First-principles data

Formula	Case	Theory	Remark	Result
amorphous SiO2 with 4.1 OH per nm², carrying the product of O-H* + Ru(C6H6)(chd) → O-Ru(C6H6)(chd·H)*	reaction Ru(C6H6)(chd·H)* + H2 → RuH(C6H6)(chd·H)* + H* (with that H on an atom that held the fragment, and then RuC12H16 leaves to the gas), lateral cell area 1.45 nm², under 10 Pa of gas	transition-state theory on HSE06-D3(BJ)//r2SCAN+rVV10	not checked against measurements; a lower path may exist; an upper limit; one patch of a glass that a learned potential made; the precursor's own reaction is doubtful; the reference surface relaxed to a lower form; the slab has a lower form; with estimated vibrations	log₁₀ of the net reaction rate per surface site (s⁻¹) at 150 °C, side reactions ignored -4.8; log₁₀ of the net reaction rate per surface site (s⁻¹) at 250 °C, side reactions ignored -2.7; log₁₀ of the net reaction rate per surface site (s⁻¹) at 350 °C, side reactions ignored -1.6; log₁₀ of the net reaction rate per surface site (s⁻¹) at 450 °C, side reactions ignored -0.9
interstitial H in amorphous InGaZnO4	168-atom sample no. 3	DD-PBE0	a learned potential made the glass; not checked against measurements	Ec − E(+1/-1) between the ground-state sites of the two charge states (q = -1: hydride only) -0.53 eV; EC − ε(+1/-1) with each charge state at its lowest-energy site -0.12 eV
H-transfer step from adsorbed MoO(OH) to the Mo(110) surface, MoO(OH)* → MoO₂* + H*	-	RPBE//rev-vdW-DF2	this method puts whole depositions too far uphill	reaction energy for separately adsorbed reactants and products -0.77 eV
hydroxylated monoclinic HfO2(-111), with 2.3 terminal OH and 2.3 bridging OH per nm²	reaction O-Hf(NMe2)3* → O-Hf(NMe2)(NMeCH2)* + HNMe2 (hydrogen transfer between ligands; following O-H* + Hf(NMe2)4 → O-Hf(NMe2)3* + HNMe2; the grafted Hf is bonded to two O of the surface), 1.31 nm² cell	HSE06-D3(BJ)//r2SCAN+rVV10	not checked against measurements	reaction energy ΔEr to the isolated products 2.31 eV; reaction energy ΔE before by-product desorption, products adsorbed 1.05 eV; energy needed to release the adsorbed product into the gas phase 1.26 eV
clean Si(001)-(2×1) under −3.0% biaxial strain	reaction Si2H6(g) → Si2H5* + H* (dissociative adsorption) at the two atoms of one dimer (bare Si and bare Si), A = 2.22 nm² per surface cell	transition-state theory on RPBE//r2SCAN+rVV10	r2SCAN+rVV10 missed its lab check on barriers	log10 of the number of barrier crossings per second per free site from the gas at 1 Torr, 400 °C -2.2; log10 of the number of barrier crossings per second per free site from the gas at 1 Torr, 600 °C -1.5; log10 of the number of barrier crossings per second per free site from the gas at 1 Torr, 800 °C -0.9; log10 of the number of barrier crossings per second per free site from the gas at 1 Torr, 1000 °C -0.5
CHCHCHCCCHO adsorbed on the Ru (101̄1) facet	-	rev-vdW-DF2	-	shortest C–Ru bond length between adsorbate and surface 2.06 angstrom; shortest O–Ru bond length between adsorbate and surface 2.07 angstrom; largest C-C bond length inside the adsorbate 1.46 angstrom; C–O bond length in the adsorbate 1.29 angstrom
β-Si₃N₄	Al incorporated on the Si sublattice (Al_Si), charge state -1, free-carrier scattering neglected, defect concentration 1 × 10²⁰ cm⁻³, directionally averaged	r2SCAN + T-matrix and Boltzmann transport	this method missed its lab check on dopants that give free carriers; this method makes the pure crystal's conductivity far too high	phonon thermal conductivity at 300 K with the defect's mass mismatch but unchanged force constants 205 W m-1 K-1
CH₃CHCH adsorbed on Si-terminated PtSi(011) (axes b < a < c)	-	rev-vdW-DF2	-	net Bader charge of the adsorbate -0.64 e; adsorbate-induced work function change, one adsorbate per 1.58 nm² -0.36 eV; maximum harmonic vibrational wavenumber of the adsorbate 3028 cm⁻¹
an O vacancy with added Cl near the interface of amorphous HfO2 on amorphous In3GaZn2O8	0.1 Å into the amorphous HfO2 from interface 1	r²SCAN	one site in one model; shallow levels aren't counted	lowest-formation-energy charge state across the whole amorphous In₃GaZn₂O₈ band gap 1 e